Computed values

Lu4Hf3O12 (space group P-1) was studied in r²SCAN+U ΔSCF, scaled to measurement, where its estimated energy of the first Ce³⁺ 4f–5d absorption band equals 2.91 eV.